First-principles data

r2SCAN+rVV10 gives rhombohedral Li2HfBr6 (lithium hafnium bromide) (R-3) a calculated density of 4.69 g cm⁻³, a ΔE vs. competing phases of -31 meV atom⁻¹ and an atomisation energy per atom of 3.76 eV per atom. r2SCAN meta-GGA predicts that bismoclite (BiOCl) has a calculated density of 7.52 g cm⁻³, a ΔE vs. competing phases of -98 meV atom⁻¹ and an atomisation energy per atom of 3.56 eV per atom. When it is measured, the density is 7.5 g/cm³ (bismoclite). ΔSCF r2SCAN with Berry-phase dipoles gives the VV⁰ defect with three cap-site Sn atoms in cubic SiC strained by (+2%, +2%, +2%) a permanent dipole moment change Δμ_z of -4.35 D. r2SCAN meta-GGA gives SiO2: α-quartz with 1 C, 1 Na and 1 O added, in charge state +1, structure 00f8c6 an energy relative to the starting structure of -0.19 eV. r2SCAN meta-GGA predicts that monoclinic AlNaGe2O6 (P2_1) has a volume per atom of 17.0 Å^3/atom. r2SCAN+rVV10 predicts that orthorhombic YAgTe2 (yttrium silver telluride) (Pnma) has a volume per atom of 30.3 Å^3/atom. r2SCAN meta-GGA predicts that tetragonal ZrIr3Pt2Al2 intermetallic (P4/mmm) has a total magnetic moment per atom of 0.00 μB/atom. band alignment (HSE06, as a correction to r2SCAN+rVV10) gives the (100) surface of Y(TeO3)F (P21/m) a HSE06 limiting barrier height for carriers from GaAs of 0.77 eV, an E_CBM − E_CBM(GaAs) for the most stable facet in HSE06 of 0.77 eV and a hybrid-functional (HSE06) hole barrier ΔE_v from GaAs for the most stable surface of 2.20 eV. r2SCAN meta-GGA gives tetragonal Tl2Zn3S4 (thallium zinc sulfide) (P-4m2) a formation energy of -0.75 eV per atom. r2SCAN meta-GGA gives orthorhombic CsNaPd4P4 (cesium sodium palladium phosphide) (Pmc2_1) a volume per atom of 22.5 Å^3/atom. r2SCAN meta-GGA gives tetragonal Pt2SmB2C (I4/mmm) a calculated density of 12.18 g cm⁻³, a ΔE vs. competing phases of 26 meV atom⁻¹ and a D(E_F) of 0.36 per eV per atom. r2SCAN+rVV10 predicts that trigonal ThSnI6 (thorium tin iodide) (P-31c) has a volume per atom of 44.8 Å^3/atom.